Compound; Space group; Case; Method; Change in total cell magnetisation on addition of one beryllium atom [μ_B]
Cd5Te4Se; P3m1; interstitial Be; r2SCAN+rVV10; 0.00